First-principles data

- rutile (TiO$_2$), point defect Ag$_{Ti}$, spin-polarized, total moment 1 μB at charge state -2 and 0 μB at charge state -3: DD-r2SCAN + one-dimensional multiphonon theory with HSE06 coupling (remark: depends on the cell's size; the host also self-traps holes; from an extrapolated curve; other routes probably dominate; depends on where the coupling is taken; such values missed their lab check badly, and real capture can be far faster) hole capture cross-section σ$_p$ at 300 K via direct multiphonon emission, defect charge q = -3 before capture 1.4e-23 cm²
- monoclinic ZnGaInO$_4$ [P2/m], Li$_{Zn}$-V$_{O}$ pair, ordered-cation cell, O site, neighbours 3 In + 1 Zn, d$_{avg}$ = 2.12 Å, M = 0 μB (q = +1), M = 1 μB (q = 0), metastable at q = +1: DD-r2SCAN + one-dimensional multiphonon theory with HSE06 coupling (remark: one charge is never the lowest (negative U); from an extrapolated curve; other routes probably dominate; near or past the s-wave limit, so it only shows fast capture; such values missed their lab check badly, and real capture can be far faster) electron capture cross section by direct multiphonon emission at 300 K for the defect in charge state +1 2.2e-12 cm²
- MgO, point defect P$_{O}$, spin-polarized, total moment 1 μB at charge state +2 and 2 μB at charge state +1: HSE06 + one-dimensional multiphonon theory (remark: one charge is never the lowest (negative U); a lower electronic state was found; one vibration describes it poorly; other routes probably dominate; such values missed their lab check badly, and real capture can be far faster) electron capture cross section by direct multiphonon emission at 300 K for the defect in charge state +2 2.1e-17 cm², electron capture cross section by direct multiphonon emission at 150 K for the defect in charge state +2 2.5e-17 cm², electron capture cross section by direct multiphonon emission at 450 K for the defect in charge state +2 3.2e-17 cm², electron capture coefficient C$_n$ at 300 K by direct multiphonon capture, initial charge state +2 4.1e-10 cm³/s, E$_a$ of the electron capture cross section around 300 K, defect initially in charge state +2 0.01 eV
- monoclinic HfO2 [P21/c], As on Hf's site, net spin 1 μB at charge -2 and 0 μB at charge -3: HSE06 + one-dimensional multiphonon theory (remark: one charge is never the lowest (negative U); the same atoms are lower as another defect; such values missed their lab check badly, and real capture can be far faster) electron capture cross section by direct multiphonon emission at 300 K for the defect in charge state -2 2.7e-19 cm², electron capture cross section by direct multiphonon emission at 150 K for the defect in charge state -2 4.8e-21 cm², electron capture cross section by direct multiphonon emission at 450 K for the defect in charge state -2 1.8e-18 cm², electron capture coefficient C$_n$ at 300 K by direct multiphonon capture, initial charge state -2 2.6e-12 cm³/s, E$_a$ of the electron capture cross section around 300 K, defect initially in charge state -2 0.13 eV
- GaP, point defect O$_{P}$, spin-polarized, total moment 0 μB at charge state +1 and 1 μB at charge state 0: HSE06 + one-dimensional multiphonon theory (remark: this level is far from its measurements; other routes probably dominate; such values missed their lab check badly, and real capture can be far faster) hole capture cross-section σ$_p$ at 300 K via direct multiphonon emission, defect charge q = 0 before capture 1.9e-23 cm², hole capture cross-section σ$_p$ at 450 K via direct multiphonon emission, defect charge q = 0 before capture 2.1e-21 cm², hole capture coefficient C$_p$ at 300 K by direct multiphonon capture, initial charge state 0 2.8e-16 cm³/s, activation energy of the hole capture cross section near 300 K for charge state 0 0.31 eV
- zinc blende SiGe, V$_{Si}$-F$_{i}$ pair, ordered alloy, total magnetic moment 1 μB for q = 0 and 2 μB for q = -1: DD-r2SCAN + one-dimensional multiphonon theory with HSE06 coupling (remark: the same atoms are lower as another defect; the spin is unsure; the carrier changes its orbital on the way; from an extrapolated curve; other routes probably dominate; such values missed their lab check badly, and real capture can be far faster) electron capture cross section by direct multiphonon emission at 300 K for the defect in charge state 0 6.4e-20 cm², hole capture cross-section σ$_p$ at 300 K via direct multiphonon emission, defect charge q = -1 before capture 1.3e-19 cm²
- β-Ga$_2$O$_3$, point defect V$_{Ga}$, at the Ga site with 4 O neighbors (average distance 1.84 Å), spin moment 2 μB in the -1 charge state and 1 μB in the -2 charge state, with the -1 charge state in a metastable structure: HISS + one-dimensional multiphonon theory with HSE06 coupling (remark: one charge is never the lowest (negative U); from an extrapolated curve; such values missed their lab check badly, and real capture can be far faster) electron capture cross section by direct multiphonon emission at 300 K for the defect in charge state -1 3.6e-22 cm²
- alpha-quartz SiO$_2$, point defect Y$_{Si}$, spin-polarized, total moment 2 μB at charge state +1 and 1 μB at charge state 0: HISS + one-dimensional multiphonon theory with HSE06 coupling (remark: it has rearranged away from the named sites; the same atoms are lower as another defect; other routes probably dominate; such values missed their lab check badly, and real capture can be far faster) hole capture cross-section σ$_p$ at 300 K via direct multiphonon emission, defect charge q = 0 before capture 1.4e-15 cm²
- m-ZrO$_2$, point defect W$_{Zr}$, spin-polarized, total moment 1 μB at charge state +1 and 2 μB at charge state 0: HSE06 + one-dimensional multiphonon theory (remark: other routes probably dominate; such values missed their lab check badly, and real capture can be far faster) electron capture cross section by direct multiphonon emission at 300 K for the defect in charge state +1 4.1e-16 cm², electron capture cross section by direct multiphonon emission at 150 K for the defect in charge state +1 5e-16 cm², electron capture cross section by direct multiphonon emission at 450 K for the defect in charge state +1 4.9e-16 cm², electron capture coefficient C$_n$ at 300 K by direct multiphonon capture, initial charge state +1 2.8e-09 cm³/s, E$_a$ of the electron capture cross section around 300 K, defect initially in charge state +1 0.01 eV
- wurtzite GaN [P63mc], Mn on Ga's site next to a vacancy of Ga, net spin 3 μB at charge -2 and 4 μB at charge -3: r2SCAN + one-dimensional multiphonon theory with HSE06 coupling (remark: such values missed their lab check badly, and real capture can be far faster) electron capture cross section by direct multiphonon emission at 300 K for the defect in charge state -2 5.5e-20 cm²
- Ge, point defect Au$_{Ge}$, spin-polarized, total moment 0 μB at charge state -1 and 1 μB at charge state -2: HISS + one-dimensional multiphonon theory with HSE06 coupling (remark: the spin is unsure; such values missed their lab check badly, and real capture can be far faster) electron capture cross section by direct multiphonon emission at 300 K for the defect in charge state -1 1.9e-18 cm²
- 4H-SiC, point defect O$_{C}$, cubic-like C lattice site (k), N↑ − N↓ = 1 at charge +1 and 0 at charge 0 (moments in μB), local-minimum but not lowest-energy structure at charge +1: HISS + one-dimensional multiphonon theory with HSE06 coupling (remark: such values missed their lab check badly, and real capture can be far faster) hole capture cross-section σ$_p$ at 300 K via direct multiphonon emission, defect charge q = 0 before capture 1.4e-17 cm²
- AlN, point defect Ni$_{Al}$, spin-polarized, total moment 2 μB at charge state -1 and 1 μB at charge state -2: HISS + one-dimensional multiphonon theory with HSE06 coupling (remark: other routes probably dominate; such values missed their lab check badly, and real capture can be far faster) electron capture cross section by direct multiphonon emission at 300 K for the defect in charge state -1 6.2e-21 cm²
- diamond cubic Si [Fd-3m], Ga on Si's site next to interstitial C, net spin 0 μB at charge +1 and 1 μB at charge 0, in a metastable form at charge +1: r2SCAN + one-dimensional multiphonon theory with HSE06 coupling (remark: one charge would lose its carrier to a band; such values missed their lab check badly, and real capture can be far faster) hole capture cross-section σ$_p$ at 300 K via direct multiphonon emission, defect charge q = 0 before capture 1.2e-20 cm²
- alpha-Al$_2$O$_3$ [R$\bar{3}$c], point defect Ir$_{Al}$, spin-polarized, total moment 0 μB at charge state 0 and 1 μB at charge state -1: DD-r2SCAN + one-dimensional multiphonon theory with HSE06 coupling (remark: from an extrapolated curve; such values missed their lab check badly, and real capture can be far faster) electron capture cross section by direct multiphonon emission at 300 K for the defect in charge state 0 6.1e-16 cm²
- GaAs, point defect Ir$_{i}$, net magnetization 2 μB (q = +1), 1 μB (q = 0), metastable geometry for q = +1: r2SCAN + one-dimensional multiphonon theory with HSE06 coupling (remark: the spin is unsure; from an extrapolated curve; such values missed their lab check badly, and real capture can be far faster) hole capture cross-section σ$_p$ at 300 K via direct multiphonon emission, defect charge q = 0 before capture 7e-15 cm²
- bixbyite In$_2$O$_3$, point defect Cu$_{In}$, In site with 6 O ligands, mean bond length 2.18 Å, net spin moment 3 μB when the charge is +1 and 2 μB when it is 0: DD-r2SCAN + one-dimensional multiphonon theory with HSE06 coupling (remark: the spin is unsure; the host also self-traps holes; from an extrapolated curve; such values missed their lab check badly, and real capture can be far faster) hole capture cross-section σ$_p$ at 300 K via direct multiphonon emission, defect charge q = 0 before capture 4.4e-15 cm²
- β-Si3N4 [P63/m], Re on Si's site, net spin 0 μB at charge -1 and 1 μB at charge -2, in a metastable form at charge -2: DD-r2SCAN + one-dimensional multiphonon theory with HSE06 coupling (remark: one charge is never the lowest (negative U); from an extrapolated curve; such values missed their lab check badly, and real capture can be far faster) electron capture cross section by direct multiphonon emission at 300 K for the defect in charge state -1 1.9e-18 cm²
- ZnO, V$_{O}$-V$_{O}$ pair, spin-polarized, total moment 0 μB at charge state +2 and 1 μB at charge state +1: r2SCAN + one-dimensional multiphonon theory with HSE06 coupling (remark: one charge is never the lowest (negative U); from an extrapolated curve; near or past the s-wave limit, so it only shows fast capture; such values missed their lab check badly, and real capture can be far faster) electron capture cross section by direct multiphonon emission at 300 K for the defect in charge state +2 7.2e-15 cm²